| Compound | Case | Functional | Remark | Infrared intensity (per cell, field normal to the surface) [km/mol] |
|---|---|---|---|---|
| OH-terminated α-cristobalite SiO₂(101) with 4.9 single Si-OH groups per nm² | band of the bend of OH bonded to Si (the highest in wavenumber of 3 such; one mode per cell) at the reacting site after the step Hf-O-H* + ZnEt2 → Hf-O-ZnEt* + C2H6 (earlier: HfCl4 binds at O-H and loses Cl as HCl, then H2O replaces the grafted group's Cl with OH, releasing HCl (three times)), computational cell 1.6 nm² in area | rev-vdW-DF2 | not checked against measurements; the product may have lower forms | 54 |